DFT results

## reactant complex of the gas-phase oxidative addition RhCp(CO) + H2O → RhHCp(OH)(CO), 2S+1 = 1
ωB97M-V//ωB97X-D3(BJ) results
remark: not checked against measurements
enthalpy at 298 K relative to the separated reactants: -74.1 kJ/mol

## reactant complex (RC) for the abstraction ZnCl2(g) + H(g) → ZnCl(g) + HCl(g), multiplicity = 2
PW6B95-D3(BJ)//ωB97X-D3(BJ) results
remark: not checked against measurements
enthalpy at 298 K relative to the separated reactants: -9.5 kJ/mol

## reactant complex of the gas-phase ligand exchange SiHCl3 + Al(N(CH3)2)3 → SiHCl2N(CH3)2 + Al(N(CH3)2)2Cl, 2S+1 = 1
r²SCAN-D4//ωB97X-D3(BJ) results
remark: not checked against measurements
enthalpy at 298 K relative to the separated reactants: -32.6 kJ/mol

## reactant complex of the gas-phase reaction Si(OCH3)3(CH2CH2CH3) + Si(O)(OSiH3)2 → Si(OCH3)(OSiH3)2(OSi(OCH3)2(CH2CH2CH3)), singlet; second reactant: a molecular model of a silanone, which is an Si=O; surface modeled: silica
ωB97M-V//ωB97X-D3(BJ) results
remark: not checked against measurements
enthalpy at 298 K relative to the separated reactants: -144.7 kJ/mol

## the reactant complex of the gas-phase protolysis NbF5 + CH3OH → Nb(CH3O)F4 + HF, singlet
r²SCAN-D4//ωB97X-D3(BJ) results
remark: not checked against measurements
enthalpy at 298 K relative to the separated reactants: -92.3 kJ/mol

## product complex for the gas-phase ligand-exchange reaction Ga(C2H5)3 + AlH3 → GaH(C2H5)2 + AlH2(C2H5), 2S+1 = 1
r²SCAN-D4//ωB97X-D3(BJ) results
remark: not checked against measurements
enthalpy at 298 K relative to the separated reactants: -146.7 kJ/mol

## pre-reaction complex of the gas-phase silylation YCl3 + SiH4 → Y(SiH3)Cl2 + HCl, 2S+1 = 1
PBE0-D3(BJ)//ωB97X-D3(BJ) results
remark: not checked against measurements
enthalpy at 298 K relative to the separated reactants: -38.0 kJ/mol

## reactant complex (RC) of the oxidative addition Rh(CH2CHCH2)(CO)(g) + HI(g) → RhH(CH2CHCH2)I(CO)(g), 2S+1 = 1
r²SCAN-D4//ωB97X-D3(BJ) results
remark: not checked against measurements
enthalpy at 298 K relative to the separated reactants: -87.1 kJ/mol

## pre-reactive complex for gas-phase ligand exchange between IrF6 and AlH(CH3)2 to form IrHF5 and Al(CH3)2F, spin quartet
PW6B95-D3(BJ)//ωB97X-D3(BJ) results
remark: not checked against measurements; strong spin-orbit coupling is left out
enthalpy at 298 K relative to the separated reactants: -240.6 kJ/mol

## the reactant complex of the gas-phase abstraction Mo(N(CH3)2)4 + OH → Mo(CH3NCH2)(N(CH3)2)3 + H2O, doublet
r²SCAN-D4//ωB97X-D3(BJ) results
remark: not checked against measurements
enthalpy at 298 K relative to the separated reactants: -311.6 kJ/mol

## product complex for the gas-phase ligand-exchange reaction Rh(CH2CHCH2)3 + AlH3 → RhH(CH2CHCH2)2 + AlH2(CH2CHCH2), 2S+1 = 1
ωB97M-V//ωB97X-D3(BJ) results
remark: not checked against measurements
enthalpy at 298 K relative to the separated reactants: -155.2 kJ/mol

## reactant complex of the gas-phase oxidative addition Ir(MeCp) + SiH2Cl2 → IrH(SiHCl2)(MeCp), triplet spin state
PBE0-D3(BJ)//ωB97X-D3(BJ) results
remark: not checked against measurements; strong spin-orbit coupling is left out
enthalpy at 298 K relative to the separated reactants: -120.4 kJ/mol

## ligand-exchange intermediate for YCl3(g) + Al(CH3)3(g) → Y(CH3)Cl2(g) + Al(CH3)2Cl(g), 2S+1 = 1, both reactant-side and product-side bonds present
PW6B95-D3(BJ)//ωB97X-D3(BJ) results
remark: not checked against measurements
enthalpy at 298 K relative to the separated reactants: -140.1 kJ/mol

## reactant complex of the gas-phase oxidative addition Ir(C2H4)Cp + SiH2Cl2 → Ir(SiH2Cl)(C2H4)CpCl, 2S+1 = 1
PW6B95-D3(BJ)//ωB97X-D3(BJ) results
remark: not checked against measurements
enthalpy at 298 K relative to the separated reactants: -55.6 kJ/mol

## reactant complex of the gas-phase reaction Mo(N(CH3)2)4 + SiH3OH → Mo(N(CH3)2)3(OSiH3) + HN(CH3)2, singlet; second reactant: a molecular model of a lone silanol, in its smallest model; surface modeled: silica
ωB97M-V//ωB97X-D3(BJ) results
remark: not checked against measurements
enthalpy at 298 K relative to the separated reactants: -26.0 kJ/mol

## an intermediate of the gas-phase ligand exchange GaF3 + Al(CH3)2Cl → GaClF2 + Al(CH3)2F, singlet, with both the old and the new bonds
PBE0-D3(BJ)//ωB97X-D3(BJ) results
remark: not checked against measurements
enthalpy at 298 K relative to the separated reactants: -185.9 kJ/mol